First-principles data

compound & space group & method & result \\
\hline
Mg$_{8}$Pd$_{2}$Sn & Imm2 & r²SCAN & free-carrier plasma energy without interband screening 4.88 eV; lowest principal unscreened plasma frequency 4.39 eV; lowest plasmon energy 11.99 eV; −ε′/ε″ (633 nm) 0.50; solar absorptivity of the opaque material 29 %; daylight transmittance of a 10 nm film 18 % \\
Sn$_{8}$Bi & I4/mmm & r²SCAN & free-carrier plasma energy without interband screening 9.48 eV; lowest principal unscreened plasma frequency 8.99 eV; lowest plasmon energy 13.21 eV; −ε′/ε″ (633 nm) 1.8; solar absorptivity of the opaque material 13 %; daylight transmittance of a 10 nm film 12 % \\
VRhAu & Cmcm & r²SCAN & free-carrier plasma energy without interband screening 4.55 eV; lowest principal unscreened plasma frequency 3.06 eV; lowest plasmon energy 10.42 eV; solar absorptivity of the opaque material 38 %; daylight transmittance of a 10 nm film 12 %; bandwidth of hyperbolic dispersion 0.00 eV \\
PdIn6Bi2 & P-62m & r2SCAN+rVV10 & free-carrier plasma energy without interband screening 5.26 eV; lowest principal unscreened plasma frequency 4.96 eV; lowest plasmon energy 11.87 eV; −ε′/ε″ (633 nm) 0.71; solar absorptivity of the opaque material 23 %; daylight transmittance of a 10 nm film 13 % \\